Computed values

formula; case; method; remark; result
gas-phase dissociative electron attachment e⁻ + Ag(MeCp) → Ag + MeCp⁻; -; CCSD(T)//ωB97X-D3(BJ); not checked against measurements; reaction threshold energy from thermochemistry at 0 K -0.15 eV
(101)-oriented α-cristobalite SiO2 with 4.9 single surface silanol groups per square nanometer; etch step (*O)SiF(CH3)2 + HF(g) + NH3(g) → *OH + NH3(g) + SiF2(CH3)2(g) (HF breaking the last Si-O back bond, with NH3 as the proton's relay), 1.63 nm² cell; RPBE//r²SCAN+rVV10; "r2SCAN+rVV10 missed its lab check on barriers; a barrierless path may exist; a higher saddle may lie on the way; a proton is already shared or passed in the adsorbed state"; "reaction barrier measured from the adsorbed initial state 0.99 eV; overall Ea (max. rise from any state to a later one, incl. desorption) 0.99 eV"
inward diffusion of C at the Ru(10-11) surface; 1.5 C atoms/nm², from its most stable site up to 2.15 Å deep to that 2.15 to 4.3 Å deep; rev-vdW-DF2; "not checked against measurements; not the effective barrier, as the route passes a lower minimum that would trap the atom"; transition-state energy relative to the initial state, excluding zero-point energy 2.03 eV
SiO2/4H-SiC(11-20) stack; "C atom (bonded to 3 Si at 1.79 to 1.80 Å; 2.1 Å from the defect's centre; 3.6 Å into the 4H-SiC from the interface) at a Si vacancy (charge -2; spin moment 2 μB; 5.3 Å into the 4H-SiC from the interface) in a stack"; HSE; one small model of the interface; ground-state IAO charge of C -1.17 e